First-principles data

We ran DFT-HSE06 on Zr on Si's site next to Zr on Si's site in alpha-quartz SiO2 (space group P3221) (charge -1, spin 1/2, about C1 symmetry, nucleus: O with 1 Si at 1.58 Å and 1 Zr at 1.97 Å, 3.69 Å from the atom with the most spin) (remark: a lower, rearranged state exists) and found that its principal component of A(¹⁷O) with the smallest absolute value is -15.5 MHz, its ¹⁷O A-tensor eigenvalue of intermediate magnitude is -16.6 MHz, its largest-magnitude principal value of the ¹⁷O hyperfine tensor is -26.2 MHz and its core-polarisation term of the isotropic ¹⁷O HFCC is 1.97 MHz. We ran r²SCAN+rVV10 on r²SCAN geometries on the recoil ejection of Cl from the surface of hydroxylated monoclinic HfO2(001), with 7.6 bridging OH per nm², then modified (added HCl: 0.9 per nm²) (kick along the outward normal to the Cl atom, which has 1 Cl-Hf bond to the surface and is outermost, 1.06 nm² cell at 0 K) (remark: not checked against measurements) and found that its unrelaxed removal energy of neutral Cl (all atoms fixed) is 5.78 eV.